Compound	Space group	System	Method	Remark	Result
Y6In3O2 (yttrium indium oxide)	I4/mmm	-	DFT-PBEsol	without LO-TO splitting	maximum zone-center phonon frequency (no LO-TO splitting) 327 1/cm
Li-In compound Li8In	I4/mmm	on the lattice of Li8Ag	DFT-PBEsol	-	reflectivity at 589 nm 80.78 %; refractive index at 589 nm 0.621; Im(ñ) at 589 nm 3.208; refractive index at 193 nm 0.439; Im(ñ) at 193 nm 1.141
Mg2VO3 (magnesium vanadium oxide)	Immm	-1% uniaxial strain along [010]	DFT-HSE06	-	total magnetic moment per atom 0.00 μB/atom
Nb3Co2Rh	Cm	at 12 GPa	LDA (VWN)	-	N(E) within ~0.4 eV of E_F 1.029 states/eV per atom
SnMo3S2Se4Te2	P3m1	-	rev-vdW-DF2	-	density 6.570 g/cm³; average nearest-neighbor distance ⟨d_NN⟩ 2.701 Å; lattice constant a 3.289 Å; lattice parameter c 28.10 Å; avg. NN distance at the Sn site (6 neighbors) 3.289 Å
La-Mo-Al compound LaMoAl4	Pmma	-	PET-OMat-S (machine-learned potential)	-	K_0 70 GPa
La4Zn3	R-3	-	PET-OMAD-S (machine-learned potential)	-	heat of formation -0.33 eV per atom
In3GaAl2As5P	Cm	-	DFT-r2SCAN	-	electron band mass 0.08 m0
Mg-La-Al compound Mg4LaAl3	P4/mmm	-1% biaxial strain in the (100) plane	PET-MAD-S 1.6 (machine-learned potential)	-	total energy per atom referenced to zero strain 1.209 meV per atom; average in-plane normal stress (+ tensile, − compressive) -0.859 GPa
C7H8S	P21	+2.4% biaxial strain in the (010) plane	M08-HX	-	calculated bandgap 6.75 eV
HfV3Ga2C2 (hafnium vanadium gallium carbide)	P3m1	-	DFT-PBEsol	-	mean atomic volume 12.7 Å³ per atom
Ca3PBrCl2	P4/mmm	-	DFT-r2SCAN	-	single-crystal elastic constant C33 104.8 GPa; single-crystal elastic constant C44 22.23 GPa; Poisson's ratio (Hill) 0.224; longitudinal wave speed c_L in a polycrystal 5.540 km s⁻¹; polycrystalline transverse sound velocity 3.305 km s⁻¹; θ_D from the mean sound velocity 362.2 K